Computed values

O adsorbed on monolayer Pd on Ru(0001) after exposure to 1 L of O2 at 350 K was studied in the mean of r2SCAN and BEEF-vdW, where its differential E_ads(O) at final coverage equals -0.77 eV and its average adsorption energy E_ads per oxygen adatom equals -0.76 eV.